Simulation summary

Ga8Al3 (space group C2/m), neutral Ga vacancy (site 2 of 4), 44-atom cell, Ga-rich
functional: HSE06
remark: doubtful: it includes the strain energy of another functional's geometry
formation energy: -0.09 eV

Ir3Al4 (space group R-3m), neutral Al-on-Ir antisite (Al_Ir) (11-fold site), 28-atom cell, Al-rich
functional: AM05
remark: doubtful: it includes the strain energy of another functional's geometry
formation energy: -0.93 eV

CrRu5 (space group Cm), neutral Ru vacancy (V_Ru) (site 2 of 5), 36-atom cell, Cr-rich
functional: PBEsol
formation energy: 2.93 eV

Hf2Zr3N5 (space group I4/mmm), neutral N vacancy (next to 1 Hf and 5 Zr), 50-atom cell, from the pure elements
functional: HSE06
remark: doubtful: it includes the strain energy of another functional's geometry
formation energy: 3.20 eV